{"formula": "Ga2TeSe", "sg": "P-3m1", "case": "sheet, 3 layers", "xc": "PBE+D3(BJ)", "average distance from each atom to its closest neighbor [Å]": 2.518, "thickness excluding van der Waals radii [Å]": 21.18, "mean interlayer distance [Å]": 8.131}
{"formula": "CoCu5", "sg": "P2/m", "case": "(001) surface, 6.2 Å film", "xc": "GGA-PBEsol", "average distance from each atom to its closest neighbor [Å]": 2.473, "z_max − z_min of the slab's atomic positions [Å]": 4.079, "shortest nearest-neighbor distance [Å]": 2.473}